r2SCAN run on non-crystalline Ga-Zn oxide of metal composition Ga:Zn = 5:1, O atom (bonded to 3 Ga; 3.88 Å from the defect) at an O vacancy holding one H (charge +1; as H on metal; the missing O was bonded to 2 Ga and 1 Zn; nearest metals Ga at 1.8 Å, Ga at 2.2 Å, Zn at 2.4 Å, Ga at 2.9 Å and Ga at 3.1 Å) (remark: not checked against measurements; a learned potential made the glass; without the cell's charged background, about 0.2 eV higher per unit of positive charge; with the core hole its sign may differ) finished: initial-state O 1s binding-energy shift (relative to its element's mean in the defect-free film) = 0.29 eV, initial-state O 1s binding-energy shift (relative to the same atom without the defect) = 0.09 eV